Simulation summary

With HSE06, we obtain for a (010) slab of monoclinic Ge$_3$Se$_4$ [C2/m] (9.3 Å thick film) (remark: doubtful: this k-mesh is coarse for a metal) an E$_{vac}$ − E$_F$ of 5.0 eV.

With r2SCAN+D3(BJ), we obtain for a sheet of 1T-TaTe2 [P-3m1] (2 layers) an E$_{vac}$ − E$_F$ of 4.5 eV.